amorphous Ga-Zn mixed oxide with a molar Ga-to-Zn ratio of 2:1, O atom (bonded to 4 Ga; to 2 Ga without the defect; 3.82 Å from the defect) at an O vacancy holding two H (charge 0; as two H on metals; the missing O was bonded to 3 Ga; nearest metals Ga at 1.6 Å, Ga at 2.2 Å, Ga at 3.1 Å, Zn at 3.2 Å and Ga at 3.3 Å) | LAK on r2SCAN geometries (remark: such values missed their lab check; a learned potential made the glass) | ¹⁷O quadrupole coupling constant (C_Q) 3.31 MHz
Ta in Im-3m, cubic, compressed along the [100] axis, cell otherwise free to relax | r2SCAN | effective elastic modulus of the slowest sound wave at a compressive strain of 5% 33.5 GPa
gas-phase reaction Ga(iPr-amd)3 + H2O → Ga(OH)(iPr-amd)2 + HiPr-amd, iPr-amd: N,N'-diisopropylacetamidinato | transition-state theory on ωB97M(2)//PBE0-D3(BJ) (remark: not checked against measurements; the barrier from the reactants' complex may be much higher) | log10(k′/s⁻¹), with k′ the pseudo-first-order rate constant at 100 Pa co-reactant and 200 °C -2.3 | log10(k′/s⁻¹), with k′ the pseudo-first-order rate constant at 100 Pa co-reactant and 300 °C -1.6 | log10(k′/s⁻¹), with k′ the pseudo-first-order rate constant at 100 Pa co-reactant and 400 °C -1.1
the gas-phase dissociative ionization e⁻ + SiH3(OiPr) → SiH3 + OiPr⁺ (rearranged) + 2 e⁻ | CCSD(T)//ωB97X-D3(BJ) (remark: not checked against measurements) | thermodynamic threshold (T = 0 K) 10.46 eV
a-InGaZnO4 at a low density of 5.24 g/cm³, In atom (bonded to 5 O; 3.05 Å from the defect) at interstitial H (charge -1; as a hydroxyl; nearest metals Zn at 2.3 Å, Zn at 2.6 Å, In at 2.9 Å, In at 3.0 Å and In at 3.3 Å) | r2SCAN (remark: such values missed their lab check, which had only other elements; a learned potential made the glass; metals trap two of the electrons, and in HSE06 such forms are almost never as stable as charge +1) | C_Q(¹¹⁵In) -226 MHz | quadrupolar asymmetry 0.62
LaAlO3 glass, reaction La-O + H2O → La-OH + H-O of one molecule with one La-O bond, at one 2.48 Å bond picked as typical, with the attacked La bonded to 8 O, and the leaving O to 4 La at angles of 94°, 98° and 147° to the bond, with the molecule beside it, before it reacts | r2SCAN+rVV10 (remark: a learned potential made the glass; other bonds change too) | Bader charge on the attacked La atom 2.16 e | net atomic charge of the leaving O from Bader analysis -1.36 e | Bader charge q of the O from the incoming molecule -1.34 e | Bader effective charge of the H atom that undergoes transfer 0.64 e
Mo(111) with adsorbed CH2CH(CH2)O | rev-vdW-DF2 (remark: this method missed its lab check) | formation energy referenced to gas-phase CH4, H2O and H2 1.51 eV
bare Si(001)-2×1 surface, reaction GeH4(g) → GeH3* + H* (dissociative adsorption; GeH3 goes to the Ga atom and H to the Si atom) at the two atoms of one dimer (bare Si and bare Ga), surface cell area 2.36 nm² | HSE06-D3(BJ)//r2SCAN+rVV10 (remark: not checked against measurements) | E_ads of the unreacted molecule (negative = bound) -0.51 eV | energy of reaction, from isolated reactants to product -1.68 eV
adsorbed C2H2 on ε-TaN(10-11) (N termination) | optB88-vdW//rev-vdW-DF2 (remark: the same calculation in rev-vdW-DF2 missed its lab check on binding energies) | ΔG of adsorption at 200 °C and a pressure of 10 Pa, harmonic adsorbate model -2.34 eV | ΔG of adsorption at 300 °C and a pressure of 10 Pa, harmonic adsorbate model -2.08 eV | ΔG of adsorption at 400 °C and a pressure of 10 Pa, harmonic adsorbate model -1.82 eV
β-Si3N4(0001) with a mixed termination of Si-H at 6.0 nm⁻² and NH at 6.0 nm⁻², reaction N-H* + HfCl4 → N-HfCl3* + HCl, 1.50 nm² slab cell, gas phase at 10 Pa | transition-state theory on ωB97M-V//r2SCAN+rVV10 (remark: r2SCAN+rVV10 missed its lab check on sticking probabilities; a lower path may exist; with estimated vibrations) | common logarithm of the net per-site reaction rate in s⁻¹ at 150 °C, competition from other reactions ignored -20.5 | common logarithm of the net per-site reaction rate in s⁻¹ at 250 °C, competition from other reactions ignored -16.8 | common logarithm of the net per-site reaction rate in s⁻¹ at 350 °C, competition from other reactions ignored -14.3 | common logarithm of the net per-site reaction rate in s⁻¹ at 450 °C, competition from other reactions ignored -12.4
C vacancy with 4 N in place of 4 Si beside it near the interface of SiO2 on the polar faces of 4H-SiC, 3.8 Å into the 4H-SiC from its (0001) silicon-face interface with SiO2 (interface 1) | HSE06 (remark: one site in one model; shallow levels aren't counted; includes a wider rearrangement of the stack) | lowest-formation-energy charge state with the Fermi level at the valence band edge of 4H-SiC 3 e | stable charge state at the CBM of 4H-SiC -1 e
rearranged surface-fluorinated rutile TiO2(110) slab (terminal F_t and bridging F_br) with HF adsorbed at an areal density of 1.7 nm⁻², surface unit cell of 1.15 nm² | r2SCAN+rVV10 (remark: a rebuilt layer, which a real surface needn't reach; from a provisional projection; sensitive to the slab's thickness) | F-Ti ICOHP (avg.), added F attached to 1 Ti -6.67 eV | mean ICOBI per F–Ti bond, added F with 1 Ti neighbours 1.02
O2(ads) → 2 O(ads) on Rh(111) covered with 6.0 CO nm⁻², 1.01 nm² surface supercell | harmonic transition-state theory on optB88-vdW//rev-vdW-DF2 (remark: the same calculation in rev-vdW-DF2 missed its lab check on clean surfaces' barriers; any barrier to entering the layer is left out) | log10 of the reactive sticking coefficient at 300 °C, neglecting site blocking by the layer 0.0
Cl loss from SiHCl2* to give SiHCl* and Cl* on the Si-terminated (210) facet of HfSi (axis convention b < c < a) | optB88-vdW//rev-vdW-DF2 (remark: not checked against measurements) | Δ_rE for separately adsorbed species -0.32 eV
interstitial F in a non-crystalline In-Ga-Zn mixed oxide (In:Ga:Zn = 1:3:6 by moles of metal), fluoride site at q = -1, bond lengths F–Ga 1.99 Å and F–Zn 2.18 Å, E_F at the CBM, referenced to ½F2 | DD-PBE0 (remark: a learned potential made the glass; not checked against measurements; one site in one model) | ΔE_f (charge -1) -4.04 eV
antipolar orthorhombic (Pbca) Hf0.5Zr0.5O2 with Ge on 3.12% of the cation sites and uncompensated vacancies on 1.56% of the O sites, stress-free, one quasi-random Zr16Hf15GeO63 cell | r2SCAN+rVV10 | Bader charge of Ge (average) 1.36 e | Bader charge of Hf (average) 2.73 e | Bader charge of Zr (average) 2.69 e | Bader charge of O (average) -1.35 e
amorphous HfO2 with 6.7×10¹⁴ OH/cm², bis(dimethylamino)dimethylsilane adsorbed, 1.19 nm² surface unit cell | rev-vdW-DF2//r2SCAN+rVV10 (remark: not checked against measurements; one patch of a glass that a learned potential made) | molecular adsorption energy (negative if bound) -0.95 eV
Au/1T-TiS2 monolayer with one upper-face S monovacancy (one Au atom, no substrate), adsorption from the upper side, relaxed | r2SCAN+rVV10 | net Bader charge of Au -0.45 e | Hirshfeld magnetic moment of Au 0.00 μB | net magnetic moment (spin) 0 μB | closest Au–Ti distance 2.70 angstrom
amorphous In-Zn mixed oxide with a molar In-to-Zn ratio of 1:5, 12 O atoms (those within 4 Å of the defect) at an O vacancy (charge +2; the missing O was bonded to 4 Zn; nearest metals Zn at 1.9 Å, Zn at 2.0 Å, Zn at 2.1 Å, Zn at 2.5 Å and Zn at 2.9 Å) | r2SCAN (remark: not checked against measurements; a learned potential made the glass; without the cell's charged background, about 0.2 eV higher per unit of positive charge) | mean initial-state ΔE_B(O 1s) relative to the same atoms with no defect 0.03 eV
gaseous InH3, name: indium trihydride | ωB97M-V without VV10//ωB97X-D3(BJ) | permanent electric dipole moment 0.01 D
amorphous SiO2 with 4.1×10¹⁴ OH/cm², reaction WF6 → WF5* + F* at a full inhibitor layer of (dimethylamino)trimethylsilane (bound by SiMe3(NMe2) + H* → SiC3H9* + C2H7N; 2.8 per nm²), 1.45 nm² surface unit cell | optB88-vdW//r2SCAN+rVV10 (remark: not checked against measurements; one patch of a glass that a learned potential made; the slab has a lower form) | final-state energy with products adsorbed, relative to reactants at infinite separation 0.53 eV
amorphous In-Ga oxide (In:Ga = 1:1), O atom (bonded to 2 In and 2 Ga at 1.92 to 2.32 Å), defect-free, quenched sample 1 | LAK on r2SCAN geometries (remark: such values missed their lab check; a learned potential made the glass) | ¹⁷O quadrupole coupling constant (C_Q) 3.34 MHz
fluorine substituting for oxygen in amorphous indium zinc oxide with In:Zn = 5:1, at an O site originally bonded to Zn at 2.04 Å, In at 2.27 Å, In at 2.32 Å, In at 2.43 Å, In at 2.53 Å | DD-PBE0 (remark: a learned potential made the glass; not checked against measurements; one site in one model) | energy of the oxygen vacancy filling reaction with half a molecule of F2 (defect charge +2 unfilled and +1 filled, Fermi level at the conduction band minimum, negative if favoured) -4.41 eV
Sn atom at an interstitial site inside a suspended 1T-SnS2 monolayer | rev-vdW-DF2 (remark: a carrier spreads over the cell; the same atoms are lower as another defect; such values missed their lab check) | E(2+/+) - E_VBM 0.42 eV | E_CBM - E(2+/+) 1.06 eV | ε(+2/+1) vs. vacuum -6.52 eV | E(+/0) - E_VBM 0.99 eV | E_CBM - E(+/0) 0.49 eV | ε(+1/0) vs. vacuum -5.95 eV
HF* → F* + H* on Si/Ti-terminated Ti5Si3(0001) | optB88-vdW//rev-vdW-DF2 (remark: the same calculation in rev-vdW-DF2 missed its lab check; the program warned about an electronic state) | activation energy from the adsorbed reactant 0.02 eV | transition-state energy referenced to the vapor-phase reactant -0.53 eV
uncovered Pd(111) surface, etch step Cl2(g) → 2 Cl (each on 3 Pd) (Cl2 breaking its Cl-Cl bond), surface unit cell of 1.05 nm² | r2SCAN+rVV10 (remark: not checked against measurements; no saddle was found; r2SCAN+rVV10's magnetism here may be an artefact) | E_a from the initial state of the path 0.00 eV
B20 CoSi, Re substituting for Co (Re(Co)) | PBEsol (remark: not checked against measurements) | algebraically smallest eigenvalue of P_ij, the elastic dipole tensor (positive if the crystal expands) 12.1 eV | middle principal value of the elastic dipole tensor P_ij (positive = expands the crystal) 12.7 eV | largest principal value of the elastic dipole tensor (positive for lattice expansion) 12.7 eV
RuSi in Pm-3m, interstitial O, another low site, O next to 2 Si and 2 Ru, 1.60 Å from the nearest ideal Si site | r2SCAN (remark: not checked against measurements) | relative energy E_rel with respect to the site most favoured by r2SCAN (O with 2 neighbouring Si, no zero-point correction) 0.03 eV
lone indium adatom on suspended monolayer graphene with a subnanometre pore of one missing C6 ring, its 6 rim atoms replaced by oxygen, at the highest point of the minimum-energy path through the sheet | r2SCAN+rVV10 (remark: the spin state depends on the k-mesh) | Hirshfeld magnetic moment of In 0.00 μB | net magnetic moment (spin) 0.67 μB
CsCl-type NiAl(110) with 15.5 O/nm² at its interface with another CsCl-type NiAl(110), bottom-to-top order, close-packed directions parallel | r2SCAN (remark: this method missed its lab check; an idealized interface; the parted faces rebuild; it has moments that may be an artifact; a lower structure may exist) | work of separation at the weakest cut 2.19 J/m²
short-circuited Ru(0001)/Pca2_1-Hf0.5Zr0.5O2(111)/Ru(0001) heterostructure, 6 cation planes thick, ordered alloy, hcp Ru strained to fit the film, abrupt single-domain model, polarization counted from cubic fluorite, polarized from bottom to top, with one added H atom just above cation plane 1 from the bottom (by its place in the cubic fluorite), one per 45 Å², neutral cell | PBEsol with a finer k-mesh on r2SCAN+rVV10 geometries (remark: not checked against measurements) | formation energy of the added H (relative to H2 at 0 K, uncorrected) 0.41 eV
MoCl5 adsorbed on Ru(0001), with a quarter layer of O in hcp hollows (2×2), coverage 0.99 per nm², intact | vdW-DF2 (remark: at best metastable, as a reacted form is lower in r2SCAN+rVV10) | shortest adsorbate–surface Mo–O distance 2.10 angstrom